DFT results

clean W(110), reaction C2H5S* → C2H4 + SH* at a full inhibitor layer of diethyl sulfide (bound by Et2S → C2H5S* + C2H5*; 2.7 per nm²), A = 1.48 nm² per cell by transition-state theory on optB88-vdW//r2SCAN+rVV10 (remark: r2SCAN+rVV10 missed its lab check on layers' densities and losses; a higher saddle may lie on the way; the loss may only thin the layer; with estimated vibrations) -> log10 of the net rate per site in s⁻¹ at 150 °C, ignoring competing reactions -2.8, log10 of the net rate per site in s⁻¹ at 250 °C, ignoring competing reactions 0.4, log10 of the net rate per site in s⁻¹ at 350 °C, ignoring competing reactions 2.5, log10 of the net rate per site in s⁻¹ at 450 °C, ignoring competing reactions 4.0
amorphous InGaZnO_x (In/Ga/Zn molar ratio 1/1/4), O atom (bonded to 4 Zn at 1.93 to 2.08 Å), undefected host, quenched structure no. 1 by r2SCAN with semicore states (remark: such values missed their lab check; a learned potential made the glass) -> nuclear quadrupole coupling constant C_Q of ¹⁷O -0.95 MHz